DFT-PBEsol predicts that CaAu5 (space group P6/mmm) (remark: doubtful) has a density of states within about 0.2 eV of the Fermi level of 0.336 states/eV per atom.
OFR2 gives tantalum ditelluride (space group Pa-3) (remark: doubtful: it includes the strain energy of another functional's geometry) an energy relative to the octahedral (1T) structure of 376.7 meV/atom.
DFT-PBEsol gives CsCl-type cobalt monosilicide (spins alternating (111) planes) a density of states within about 0.4 eV of the Fermi level of 0.910 states/eV per atom, a largest spin moment on one atom of 0.000 μB and an energy relative to the ferromagnetic start of 11.05 meV per Co atom.
DFT-PBEsol predicts that C6H8Cl2N2Ni (space group P2/c) (remark: doubtful) has a hole mass (harmonic mean over directions) of 2.551 m_e.
PET-OMAD-S (machine-learned potential) gives In6NSb5 (space group Pmm2) a volume of 30.5 Å³/atom.
PBE0 gives niobium diarsenide (space group C2/m) (-1.2% biaxial strain in the (001) plane) (remark: doubtful) a calculated smallest direct gap of 0.813 eV.
MN15-L predicts that C4H4O2 (space group P-1) has a calculated band gap of 4.47 eV.
DFT-r2SCAN gives AgNiB2F8 (space group P-3m1) a volume of 13.3 Å³/atom.
BEEF-vdW predicts that InAu4Sb3 (space group Cmmm) has a volume of 24.7 Å³/atom.
r2SCAN+rVV10 gives SrCuO2 (space group Cmcm) (-1% uniaxial strain along [010]) a volume of 13.3 Å³/atom.
MACE-MPA-0 (machine-learned potential) gives Mn14FeCo (space group P4/mmm) (remark: without LO-TO splitting) a highest zone-center phonon frequency of 199 cm-1.
DFT-PBEsol predicts that MgTiH6 (space group R-3) has a volume of 8.1 Å³/atom.
HSE06+D3 gives AlGa3Se2S2 (space group P3m1) (+1.2% uniaxial strain along [1-100]) a volume of 23.8 Å³/atom.
PET-OMat-S (machine-learned potential) gives TaWIrRh5 (space group Amm2) a lowest optical phonon at the zone centre (negative if imaginary) of 90.75 cm⁻¹.
DFT-HSE06 predicts that Pb3Te2Br2 (space group C2/m) (+1.5% biaxial strain in the (001) plane) has a calculated band gap of 1.59 eV.
DFT-HSE06 gives Al2Mn (space group P4/mmm) a calculated band gap of 0.00 eV.
DFT-r2SCAN predicts that Zr2CN (space group C2/m) (on the lattice of Ti2CN) has a mean distance to the nearest neighbour of 2.135 Å and a mean distance from the Zr site to its 6 nearest neighbours of 2.142 Å.
DFT-r2SCAN gives Mn2N (space group P-31m) a net magnetic moment of 1.67 μB/atom.
DFT-r2SCAN gives YPd6Sb (space group P4/mmm) (+2.4% uniaxial strain along [001], other dimensions held) a density of states within about 0.2 eV of the Fermi level of 0.439 states/eV per atom, an energy relative to the unstrained cell of 5.969 meV/atom and a uniaxial stress, positive in tension of 4.594 GPa.
DFT-HSE06 predicts that AgHoO2 (space group R-3m) (remark: not the ground state) has a largest spin moment on one atom of 3.953 μB.
r2SCAN+D3(BJ) predicts that Re3W2S6Se4 (space group Cm) (at 4 GPa) has a longest distance from Se to its first shell of neighbours of 2.579 Å and a change in volume of -6.464 %.
rev-vdW-DF2 predicts that gallium antimonide (space group I-4m2) has a volume of 24.8 Å³/atom.
DFT-r2SCAN predicts that Cd2SSe (space group R-3m) has a calculated band gap of 0.22 eV.
DFT-r2SCAN gives AlGaSrS4 (space group P4/nbm) a mean electron effective mass of 0.40 m_e.
MACE-MPA-0 (machine-learned potential) predicts that Mn3NP (space group Cmcm) has a lowest optical phonon at the zone centre (negative if imaginary) of 51.26 cm⁻¹.
DFT (LDA) predicts that ZnSn2PbTe4 (space group P4mm) has a density of states within about 0.2 eV of the Fermi level of 0.200 states/eV per atom.
r2SCANh gives Hg3Cd2Se2TeS2 (space group Pm) (at 1.5 GPa) (remark: doubtful) a calculated smallest direct gap of 0.298 eV.
PET-MAD-S 1.6 (machine-learned potential) predicts that Sn2SSe3 (space group P-1) (remark: doubtful: it includes the strain energy of another functional's geometry) has a formation energy of -0.44 eV/atom.
rev-vdW-DF2 predicts that lithium metaarsenite (space group P2_1/m) (remark: doubtful) has a hole mass (harmonic mean over directions) of 1.630 m_e.
DFT-PBEsol predicts that BaSr2AlO4F (space group I4/mcm) (-2.4% biaxial strain in the (110) plane, other dimensions held) has a mean electron effective mass of 1.24 m_e.
DFT-PBEsol predicts that Sn2Pb3MgSe6 (space group P3m1) (+2% uniaxial strain along [11-20]) has an energy relative to the unstrained cell of 1.870 meV/atom and a uniaxial stress, positive in tension of 1.157 GPa.
DFT-PBEsol gives MnMoAs (space group F-43m) a volume of 14.5 Å³/atom.